Computed values

According to PBE, SnGeSi14 (space group Cm) (remark: doubtful: it includes the strain energy of another functional's geometry) has an enthalpy of mixing ΔH_mix from the Pm end members GeSi7 and SnSi7 of 3.442 meV atom⁻¹.